According to GGA-PBEsol, Ru5Pt4 (space group I4/mmm) (+3% uniaxial strain along [110]) has a density of electronic states g(E) within roughly 0.2 eV on either side of the Fermi level of 0.883 states/eV per atom, a strain-induced change in total energy of 14.30 meV/atom and a uniaxial stress (tension positive) of 10.84 GPa.

According to r²SCAN, VC (space group P6_3/mmc) (initially wurtzite) has a density of electronic states g(E) within roughly 0.2 eV on either side of the Fermi level of 0.652 states/eV per atom and an average vF of 3.761 10⁵ m/s.

According to vdW-DF-C09, ReHf2S3Se3 (space group Cm) has a density of electronic states g(E) within roughly 0.2 eV on either side of the Fermi level of 0.241 states/eV per atom.

At the HSE06 level, Al2InC (space group P6_3/mmc) shows a density of electronic states g(E) within roughly 0.2 eV on either side of the Fermi level of 0.116 states/eV per atom.

At the vdW-DF-cx level, SnCu4O5 (space group I4/m) shows a density of electronic states g(E) within roughly 0.2 eV on either side of the Fermi level of 0.538 states/eV per atom.

At the MS-PBEl level, Ga6Au3Pd (space group P3m1) (at a pressure of 4 GPa) shows a density of electronic states g(E) within roughly 0.2 eV on either side of the Fermi level of 0.291 states/eV per atom.

According to r²SCAN, ScSrO3 (space group Pm-3m) has a density of electronic states g(E) within roughly 0.2 eV on either side of the Fermi level of 0.937 states/eV per atom.

At the r²SCAN level, V3Mn5 (space group Cmmm) (remark: doubtful) shows a density of electronic states g(E) within roughly 0.2 eV on either side of the Fermi level of 0.249 states/eV per atom, a spin polarisation near the Fermi level of 70.83 % and a largest local magnetic moment (spin contribution) of 3.662 μB.

According to r2SCAN+rVV10, CuSrO2 (space group Cmcm) (+2% axial strain in the [010] direction) has a density of electronic states g(E) within roughly 0.2 eV on either side of the Fermi level of 0.362 states/eV per atom, a spin polarisation near the Fermi level of -66.33 %, a largest local magnetic moment (spin contribution) of 0.564 μB, a strain-induced change in total energy of 2.181 meV/atom and a uniaxial stress (tension positive) of 2.744 GPa.

At the GGA-PBEsol level, GaNiCr4C2 (space group P-6m2) (+0.75% axial strain in the [11-20] direction) shows a density of electronic states g(E) within roughly 0.2 eV on either side of the Fermi level of 1.019 states/eV per atom, a strain-induced change in total energy of 0.525 meV/atom and a uniaxial stress (tension positive) of 2.275 GPa.

According to r2SCAN+rVV10, Ag3NiBa2Si2 (space group P3m1) has a density of electronic states g(E) within roughly 0.2 eV on either side of the Fermi level of 0.418 states/eV per atom.

At the HSE06 level, PdCo6Fe (space group Pmm2) shows a density of electronic states g(E) within roughly 0.2 eV on either side of the Fermi level of 0.265 states/eV per atom, a spin polarisation near the Fermi level of -21.17 % and a largest local magnetic moment (spin contribution) of 3.289 μB.

At the r²SCAN level, Ti2CrIr2NiAl2 (space group P-4m2) (on the lattice of Ti2CrIr2NiGa2) (remark: doubtful) shows a density of electronic states g(E) within roughly 0.2 eV on either side of the Fermi level of 0.475 states/eV per atom, a spin polarisation near the Fermi level of -12.51 %, a largest local magnetic moment (spin contribution) of 2.295 μB and an element-resolved orbital moment for the most magnetic element of 0.036 μB.

At the GGA-PBEsol level, Ni2Pd6Fe (space group Fmmm) (under biaxial strain of +1.2% in the (001) plane) shows a density of electronic states g(E) within roughly 0.2 eV on either side of the Fermi level of 0.910 states/eV per atom, a spin polarisation near the Fermi level of -53.96 %, a largest local magnetic moment (spin contribution) of 3.157 μB, a strain-induced change in total energy of 2.705 meV/atom and an average in-plane normal stress (+ tensile, − compressive) of 2.668 GPa.

According to LDA, Al (space group Fm-3m) has a density of electronic states g(E) within roughly 0.2 eV on either side of the Fermi level of 0.385 states/eV per atom and an average vF of 14.97 10⁵ m/s.

According to WC, ZnCa (space group Cmcm) (sheared by +3.6% between the [100] and [010] axes) has a density of electronic states g(E) within roughly 0.2 eV on either side of the Fermi level of 0.814 states/eV per atom.